formula  case  functional  Wiberg bond index of the Zn–Se bond to the leaving group  intrinsic atomic orbital (IAO) charge on the Zn center [e]  IAO atomic charge on the departing Se atom [e]
second transition state in the aqueous oxidation of the Zn-Se bond of Zn(OH)(H₂O)₂-SeH (a cluster model of ZnSe) by Br₂  3 further explicit waters, etchant at 1 mol/L, multistep oxidation; at this point: Zn-Se breaks and Br-Br breaks  ωB97M-V/SMD//B3LYP-D4  0.06  1.54  0.04